Computed values

1. Hg3SSeTe (space group Imm2): LAK average DOS within approximately ±0.2 eV of the Fermi level 0.384 states/eV per atom
2. rock-salt ZnS (space group Fm-3m): TPSS average DOS within approximately ±0.2 eV of the Fermi level 0.048 states/eV per atom
3. zinc-blende AlP (space group F-43m, no. 216), (111) in-plane biaxial strain of +0.8%: PBE hole effective mass (harmonic mean over directions) 0.344 m0, E_strained − E_unstrained 1.464 meV per atom, ⟨σ∥⟩ (tension positive) 1.441 GPa
4. MoS2, 2D sheet, uniaxial strain of +1.5% parallel to the shortest primitive vector: revPBE E_vac − E_VBM 5.79 eV
5. Si2CGe (space group Cm, no. 8), (010) in-plane biaxial strain of +2.4%: PBEsol length of lattice vector c 6.139 angstrom, theoretical density 3.852 g/cm^3, mean NN distance 2.059 angstrom, maximum first-shell bond length around carbon 2.166 angstrom
6. TaNbC2 (space group R-3m, no. 166), (0001) in-plane biaxial strain of -3%: PBE (remark: without LO-TO splitting) top zone-centre optical mode 682 cm⁻¹
7. Ag2PbSnS4 (space group C2/m): PET-OMat-S (machine-learned potential) mean atomic volume 21.5 Å^3/atom
8. TaNbO5 (space group Pmm2, no. 25), shear strain of +2.4% between the [100] and [010] directions: MACE-MPA-0 (machine-learned potential) E_strained − E_unstrained 0.629 meV per atom, shearing stress 0.573 GPa
9. InAuSb2 (space group P-4m2, no. 115): HSE03 calculated band gap 0.00 eV
10. B1 BaSe, [111] axis strained uniaxially by +3.6%: PBEsol average electron effective mass 0.40 m0
11. Fe3Co2Ni (space group Cmmm, no. 65): PBE average DOS within approximately ±0.2 eV of the Fermi level 0.896 states/eV per atom, spin polarization near the Fermi level -69.80 %, largest local spin magnetic moment μ_spin 2.710 μ_B
12. SnSi4C5 (space group R3m): PBE C13 48.35 GPa, C33 470.6 GPa, C44 129.6 GPa
13. MgZnSSe (space group P3m1, no. 156), 6 GPa: r2SCAN cell length a 3.887 angstrom, length of lattice vector c 12.79 angstrom, theoretical density 3.982 g/cm^3, mean NN distance 2.349 angstrom, d_min(Zn–first shell) 2.278 angstrom, maximum first-shell bond length around zinc 2.394 angstrom
14. AuAg3In (space group R3m, no. 160), (0001) in-plane biaxial strain of -1.5%: PBEsol cell length a 2.926 angstrom, length of lattice vector c 35.61 angstrom, theoretical density 11.99 g/cm^3, mean NN distance 2.871 angstrom, d_min(In–first shell) 2.926 angstrom, maximum first-shell bond length around indium 2.999 angstrom
15. AgAl5 (space group C2/m, no. 12): MACE-MPA-0 (machine-learned potential) ΔHf 0.00 eV per atom
16. AlB2P2As (space group P3m1, no. 156), (10-10) in-plane biaxial strain of +2%: MACE-MPA-0 (machine-learned potential) E_strained − E_unstrained 4.810 meV per atom, ⟨σ∥⟩ (tension positive) 2.521 GPa